Simulation summary

the study of doping limits (r2SCAN+rVV10, against HSE06's band edges) predicts that SrSc2Se4 [Cmcm] has a p-type doping limit above the valence-band top of -0.27 eV and a n-type doping limit below the conduction-band bottom of -0.75 eV. the study of doping limits (r2SCAN, against HSE06's band edges) predicts that K4ZnP2 [R-3m] has a p-type doping limit above the valence-band top of 0.71 eV and a n-type doping limit below the conduction-band bottom of -0.83 eV. the study of doping limits (r2SCAN, against HSE06's band edges) gives Cu3Mg2SbO6 [C2/m] a p-type doping limit above the valence-band top of -0.95 eV and a n-type doping limit below the conduction-band bottom of 0.31 eV. the study of doping limits (r2SCAN+rVV10, against HSE06's band edges) predicts that ZnSnCl6 [P312] has a p-type doping limit above the valence-band top of 1.97 eV and a n-type doping limit below the conduction-band bottom of 0.04 eV. the study of doping limits (r2SCAN, against HSE06's band edges) predicts that Na3Mg2SbO6 [C2/m] has a p-type doping limit above the valence-band top of 0.68 eV and a n-type doping limit below the conduction-band bottom of 0.79 eV. the study of doping limits (r2SCAN+rVV10, against HSE06's band edges) gives Sr3Sn4Se7 [C2] a p-type doping limit above the valence-band top of -0.49 eV and a n-type doping limit below the conduction-band bottom of 0.55 eV. the study of doping limits (r2SCAN, against HSE06's band edges) predicts that rock salt SrS has a p-type doping limit above the valence-band top of -0.39 eV and a n-type doping limit below the conduction-band bottom of -1.42 eV. the study of doping limits (r2SCAN, against HSE06's band edges) predicts that CuGaI4 [I-4] has a p-type doping limit above the valence-band top of -0.09 eV, a n-type doping limit below the conduction-band bottom of 1.45 eV and a higher doping limit of 1.45 eV. the study of doping limits (r2SCAN, against HSE06's band edges) gives InGa3N4 [Pmn21] a p-type doping limit above the valence-band top of 0.07 eV, a n-type doping limit below the conduction-band bottom of -1.41 eV and a higher doping limit of 0.07 eV. the study of doping limits (r2SCAN+rVV10, against HSE06's band edges) predicts that CsLuSe2 [P63/mmc] has a p-type doping limit above the valence-band top of -0.67 eV and a n-type doping limit below the conduction-band bottom of -0.80 eV. the study of doping limits (r2SCAN+rVV10, against HSE06's band edges) predicts that Ca2CuZn2P3 [P63/mmc] has a p-type doping limit above the valence-band top of -0.65 eV and a n-type doping limit below the conduction-band bottom of 0.42 eV. the study of doping limits (r2SCAN+rVV10, against HSE06's band edges) predicts that BaScInSe4 [Pnma] has a p-type doping limit above the valence-band top of 0.11 eV and a n-type doping limit below the conduction-band bottom of 0.25 eV. the study of doping limits (r2SCAN+rVV10, against HSE06's band edges) gives RbLuSe2 [P63mc] a p-type doping limit above the valence-band top of -0.69 eV and a n-type doping limit below the conduction-band bottom of -0.46 eV. the study of doping limits (r2SCAN, against HSE06's band edges) predicts that rock-salt SrSe [Fm-3m] has a p-type doping limit above the valence-band top of -0.53 eV and a n-type doping limit below the conduction-band bottom of -1.35 eV. the study of doping limits (r2SCAN+rVV10, against HSE06's band edges) predicts that Cs2PtI4 [P4/mmm] has a p-type doping limit above the valence-band top of 0.47 eV, a n-type doping limit below the conduction-band bottom of 0.98 eV and a lower doping limit of 0.47 eV. the study of doping limits (r2SCAN+rVV10, against HSE06's band edges) gives Ga3AlAs4 [P63mc] a p-type doping limit above the valence-band top of -0.95 eV and a n-type doping limit below the conduction-band bottom of -0.08 eV. the study of doping limits (r2SCAN+rVV10, against HSE06's band edges) gives Ga2SbP [I-42d] a p-type doping limit above the valence-band top of -0.86 eV and a n-type doping limit below the conduction-band bottom of 0.10 eV. the study of doping limits (r2SCAN+rVV10, against HSE06's band edges) predicts that Na3MgSbS [P4/nmm] has a p-type doping limit above the valence-band top of 0.42 eV, a n-type doping limit below the conduction-band bottom of 0.02 eV and a higher doping limit of 0.42 eV. the study of doping limits (r2SCAN+rVV10, against HSE06's band edges) predicts that Cu2B3N3I2 [P321] has a p-type doping limit above the valence-band top of 0.20 eV. the study of doping limits (r2SCAN, against HSE06's band edges) predicts that La2ZnO4 [I4/mmm] has a p-type doping limit above the valence-band top of 0.36 eV and a n-type doping limit below the conduction-band bottom of 0.15 eV. the study of doping limits (r2SCAN+rVV10, against HSE06's band edges) gives LiBiO2 [C2/c] a p-type doping limit above the valence-band top of 1.11 eV and a n-type doping limit below the conduction-band bottom of -0.15 eV. the study of doping limits (r2SCAN, against HSE06's band edges) gives chalcopyrite CuGaS2 a p-type doping limit above the valence-band top of -0.31 eV, a n-type doping limit below the conduction-band bottom of 0.72 eV and a higher doping limit of 0.72 eV. the study of doping limits (r2SCAN, against HSE06's band edges) gives Sr3SbBO3 [P63/mmc] a p-type doping limit above the valence-band top of -0.40 eV and a n-type doping limit below the conduction-band bottom of 0.12 eV. the study of doping limits (r2SCAN, against HSE06's band edges) gives Na2HfS3 [C2/m] a p-type doping limit above the valence-band top of 0.47 eV and a n-type doping limit below the conduction-band bottom of -0.14 eV. the study of doping limits (r2SCAN, against HSE06's band edges) predicts that wurtzite InP has a p-type doping limit above the valence-band top of -0.48 eV and a n-type doping limit below the conduction-band bottom of -0.85 eV. the study of doping limits (r2SCAN, against HSE06's band edges) predicts that Zn2GaSe3Br [P1] has a p-type doping limit above the valence-band top of 0.83 eV, a n-type doping limit below the conduction-band bottom of 0.88 eV and a lower doping limit of 0.83 eV. the study of doping limits (r2SCAN+rVV10, against HSE06's band edges) gives Ba2CuO2I [R-3m] a p-type doping limit above the valence-band top of 0.39 eV and a n-type doping limit below the conduction-band bottom of 1.03 eV. the study of doping limits (r2SCAN, against HSE06's band edges) predicts that BaBe2N2 [I4/mcm] has a p-type doping limit above the valence-band top of 0.31 eV and a n-type doping limit below the conduction-band bottom of -1.20 eV. the study of doping limits (r2SCAN, against HSE06's band edges) predicts that Ba3BN3 [P4/mmm] has a p-type doping limit above the valence-band top of 0.48 eV and a n-type doping limit below the conduction-band bottom of -0.15 eV. the study of doping limits (r2SCAN, against HSE06's band edges) predicts that CeSiO4 [I41/amd] has a p-type doping limit above the valence-band top of 1.21 eV and a n-type doping limit below the conduction-band bottom of -1.03 eV. the study of doping limits (r2SCAN+rVV10, against HSE06's band edges) predicts that BaMg2Sb2 [P-3m1] has a p-type doping limit above the valence-band top of -0.14 eV and a n-type doping limit below the conduction-band bottom of -0.55 eV. the study of doping limits (r2SCAN, against HSE06's band edges) predicts that TlZnF3 [Pm-3m] has a p-type doping limit above the valence-band top of 0.26 eV and a n-type doping limit below the conduction-band bottom of 1.44 eV.